DFT results

Q: What does r²SCAN+rVV10 give for rock-salt Al0.67Sc0.33N with 6.25% Ge substitution and 2.08% compensating cation vacancies (both per cation site) (σ = 0, single SQS configuration, Al28Sc16Ge3N48)?
A: The effective number of nearest neighbors of N is 5.6 and the average bond length of N is 2.092 angstrom.

Task: estimate the RPBE//rev-vdW-DF2 result for the reaction NH3* → NH2* + H* on Ru(0001) precovered with 2.0 tmm per nm² (1.02 nm² cell, tmm: trimethylenemethane) (remark: any barrier to entering the layer is left out).
Answer: apparent activation barrier, referenced to the gas-phase reactant 0.95 eV